[HSE06] VCrN (P-31m), SL with (m, n) = (2, 2): theoretical band gap E_g = 0.00 eV
[PBEsol] CuAuNiSn2 (P3m1): heat of formation = -0.13 eV/atom